Computed values

At the r2SCAN50 level, Ag2HgSnTe4 [I-42m] shows a cell volume per atom of 33.2 A^3/atom.